Simulation summary

According to r2SCAN meta-GGA, PtCoV2H [P4/mmm] has an atomic volume of 10.8 Å^3/atom. According to r2SCAN meta-GGA, ZrAgLi2F8 [I-4] has an atomic volume of 11.4 Å^3/atom. According to r2SCAN meta-GGA, TiVCr [I4mm] has an atomic volume of 14.5 Å^3/atom. At the r2SCAN meta-GGA level, YbPdO3 [Cmcm] shows an atomic volume of 11.3 Å^3/atom. According to r2SCAN+rVV10, MnCs2Po2S6 [P63/mcm] has an atomic volume of 29.8 Å^3/atom. At the r2SCAN meta-GGA level, PaRuAsH [P4/nmm] shows an atomic volume of 14.6 Å^3/atom. At the r2SCAN+U level, ordered Na1.5Li0.5MnO3 [C2/m] shows an atomic volume of 9.9 Å^3/atom. At the r2SCAN+U level, MoNbSnO6 [P42nm] shows an atomic volume of 12.1 Å^3/atom. At the r2SCAN meta-GGA level, YZn11Al [C2/m] shows an atomic volume of 15.3 Å^3/atom. According to r2SCAN+rVV10, CsZnUS3 [Cmcm] has an atomic volume of 28.1 Å^3/atom. According to r2SCAN+rVV10, FrK2Ag3Sb2 [R-3m] has an atomic volume of 32.2 Å^3/atom. According to r2SCAN meta-GGA, In2Ca [Imma] has an atomic volume of 27.3 Å^3/atom.